hybrid DFT (HSE06) gives Pb4SnSeTe4 [I4/mmm] a computed smallest direct gap of 0.757 eV and a median energy of the optical transitions of 2.387 eV. DFT (LDA) predicts that MgSc2GeN4 [I-42m] has a computed smallest direct gap of 2.991 eV. r2SCAN+rVV10 gives trigonal ordered Cd₀.₂₅Mg₀.₇₅S₀.₆₂₅Te₀.₃₇₅ [P3m1, trigonal] ((0001) in-plane biaxial strain of +1%) a computed smallest direct gap of 1.011 eV. HSE06+D3(BJ) predicts that hexagonal ordered BBr₁.₅I₁.₅ [P6̄, hexagonal] (under 3 GPa pressure) has a computed smallest direct gap of 3.246 eV.